Simulation summary

DFT-PBEsol predicts that Sc4GaN5 (No. 166) has a hole effective mass (harmonic mean over directions) of 0.636 m0.